- CuCaBa3Si6O17 [Ama2, orthorhombic]: r2SCAN+U volume 14.7 Å^3/atom